Simulation summary

[r2SCAN] orthorhombic B4 Re1 Th1 in Cmmm: computed VBM–CBM gap = 0.0 eV
[r2SCAN] hexagonal Co1 Ir1 Ta1 in P63/mmc: tantalum 5d density of states at the Fermi energy per eV per tantalum atom = 0.32, cobalt 3d density of states at the Fermi energy per eV per cobalt atom = 0.75, iridium 5d density of states at the Fermi energy per eV per iridium atom = 0.50
[r2SCAN] tetragonal La3 Mo1 N5 in I4/mcm: modulus of rigidity = 66.4 GPa, Young's modulus of elasticity = 170 GPa, ν = 0.28, calculated density = 6.85 g/cm^3, bulk modulus = 127 GPa, A^U = 0.15
[r2SCAN] tetragonal O1 Pd1 Ti3 in I4/mcm: CIELAB lightness = 76, CIELAB a* = 2, CIELAB b* = -2, C* (CIELAB color) = 3
[r2SCAN] cubic Ca1 Ce1 H6 Re1 in F-43m: density-of-states mass of conduction electrons = 47 m_e, effective density of states in the conduction band at 300 K = 8.1e+21 cm^-3, splitting between the lowest CB and the next like-spin CB = 0.00 eV, energy separation to the opposite-spin conduction band minimum = 0.29 eV, hole eff. mass = 16 m_e, effective hole mass for density of states calculations = 23 m_e
[r²SCAN+rVV10] orthorhombic Ce2 Rb2 S5 in Cmce: bulk-to-shear modulus ratio = 2.22, longitudinal sound velocity = 4.13 km/s, S-wave velocity VS = 2.19 km/s, average speed of sound = 2.45 km/s, Debye characteristic temperature = 245 K, minimal lattice thermal conductivity (k_min) = 0.54 W/mK
[r2SCAN] monoclinic Au1 In2 La8 in C2/m (remark: metallic, and in good metals electrons carry most of the heat): bulk-to-shear modulus ratio = 2.67, longitudinal sound velocity = 2.86 km/s, S-wave velocity VS = 1.43 km/s, average speed of sound = 1.61 km/s, Debye characteristic temperature = 149 K, minimal lattice thermal conductivity (k_min) = 0.31 W/mK
[r2SCAN] BaPd4Si2 in P42/mnm: interband contribution to ε2 at 3 eV = 8.6, interband contribution to ε2 at 5 eV = 6.0
[r2SCAN] Fe3Co4Ga in P4/mmm: bare plasma frequency ωpl = 5.66 eV, root-mean-square Fermi velocity = 9.09 ×10⁵ m/s, product of electrical resistivity ρ and carrier mean free path λ = 14.7 ×10⁻¹⁶ Ω m², minimum plasma energy ħω_p = 5.54 eV, ωp,max = 5.90 eV, ρ0λ along the best axis = 14.5 ×10⁻¹⁶ Ω m²
[r2SCAN] Dy2Re3Si5 in P4/mnc: density of states at the Fermi energy = 0.36 per eV per atom
[r2SCAN] Hf2SnN MAX phase in P63/mmc: ħω_p (intraband, unscreened) = 5.70 eV, minimum unscreened ħω_p over polarizations = 3.79 eV, ħω of the lowest plasmon = 16.58 eV, fraction of incident sunlight absorbed by an opaque specimen = 38 %, luminous transmittance of a 10 nm thick film = 21 %, bandwidth of hyperbolic dispersion = 0.00 eV
[r²SCAN+rVV10] monoclinic Mg2 Rb2 S3 in C2/m: size of the Mg NMR quadrupolar coupling CQ = 4.54 MHz, highest zero-field quadrupole resonance frequency of the Mg nuclei = 1.22 MHz
[r²SCAN+rVV10] orthorhombic Cs1 P1 S2 Se1 in Immm: E above hull = 5 meV per atom, atomisation energy per atom = 3.42 eV/atom, calculated density = 3.38 g/cm^3
[r2SCAN] tetragonal Fe1 Ir6 Ti1 in P4/mmm: d(log moment)/d(log volume) = 0.71, bulk modulus = 313 GPa
[HSE06] hexagonal Ba1 Te3 Ti1 in P63/mmc: computed band gap in the presence of spin-orbit coupling = 0.00 eV
[r2SCAN] Sr2Y3Sn4 in P21/c: atomic volume = 31 Å3/atom